First-principles data

HSE gives zinc-site yttrium in zinc-blende ZnSe a nearest-neighbor Y-Se distance (charge state +1) of 2.66 Å and an Y displacement from the ideal lattice site, charge state +1 of 0.11 Å.